Calculated properties

compound & space group & functional & result \\
\hline
Zn2AuNi & No. 139 & r2SCAN & Im ε_inter at ħω = 0.5 eV 27; Im ε_inter at ħω = 0.75 eV 22; Im ε_inter at ħω = 1 eV 17; Im ε_inter at ħω = 1.25 eV 14; Im ε_inter at ħω = 1.5 eV 13; Im ε_inter at ħω = 2 eV 12 \\
MgRhPt2 & P4/mmm & r2SCAN & Im ε_inter at ħω = 0.5 eV 65; Im ε_inter at ħω = 0.75 eV 54; Im ε_inter at ħω = 1 eV 57; Im ε_inter at ħω = 1.25 eV 52; Im ε_inter at ħω = 1.5 eV 41; Im ε_inter at ħω = 2 eV 19 \\
ScMgCu2 & P4/mmm & r2SCAN & Im ε_inter at ħω = 3 eV 9.1; Im ε_inter at ħω = 5 eV 7.8 \\
Ta2Ga & I4/mcm & r2SCAN & Im ε_inter at ħω = 0.5 eV 37; Im ε_inter at ħω = 0.75 eV 25; Im ε_inter at ħω = 1 eV 25; Im ε_inter at ħω = 1.25 eV 23; Im ε_inter at ħω = 1.5 eV 21; Im ε_inter at ħω = 2 eV 23 \\
Fe2NiRh & Cmmm & r2SCAN & Im ε_inter at ħω = 0.5 eV 25; Im ε_inter at ħω = 0.75 eV 21; Im ε_inter at ħω = 1 eV 31; Im ε_inter at ħω = 1.25 eV 28; Im ε_inter at ħω = 1.5 eV 28; Im ε_inter at ħω = 2 eV 27 \\
AlMoSi & No. 153 & r2SCAN & Im ε_inter at ħω = 3 eV 15; Im ε_inter at ħω = 5 eV 18 \\
IrSnP & P21/c & r2SCAN & Im ε_inter at ħω = 0.5 eV 66; Im ε_inter at ħω = 0.75 eV 49; Im ε_inter at ħω = 1 eV 28; Im ε_inter at ħω = 1.25 eV 19; Im ε_inter at ħω = 1.5 eV 15; Im ε_inter at ħω = 2 eV 8.7 \\
La3Cu4Zn2 & C2/m & r2SCAN & Im ε_inter at ħω = 0.5 eV 73; Im ε_inter at ħω = 0.75 eV 64; Im ε_inter at ħω = 1 eV 51; Im ε_inter at ħω = 1.25 eV 39; Im ε_inter at ħω = 1.5 eV 22; Im ε_inter at ħω = 2 eV 7.3 \\
Ag4RhCa5 & No. 123 & r2SCAN & Im ε_inter at ħω = 0.5 eV 39; Im ε_inter at ħω = 0.75 eV 25; Im ε_inter at ħω = 1 eV 19; Im ε_inter at ħω = 1.25 eV 17; Im ε_inter at ħω = 1.5 eV 11; Im ε_inter at ħω = 2 eV 7.8 \\
AgCu2Pd6 & No. 69 & r2SCAN & Im ε_inter at ħω = 0.5 eV 53; Im ε_inter at ħω = 0.75 eV 48; Im ε_inter at ħω = 1 eV 39; Im ε_inter at ħω = 1.25 eV 30; Im ε_inter at ħω = 1.5 eV 23; Im ε_inter at ħω = 2 eV 16 \\
Mg4PdIn & I4/mcm & r2SCAN & Im ε_inter at ħω = 3 eV 6.0; Im ε_inter at ħω = 5 eV 2.7 \\
LaCaSr2Se4 & No. 10 & r2SCAN+rVV10 & Im ε_inter at ħω = 3 eV 0.26; Im ε_inter at ħω = 5 eV 6.5 \\